Computed values

Calculations on CoPtW2P4 [P-3m1] with PBEsol+DMFT yield a calculated band gap of 0.0 eV.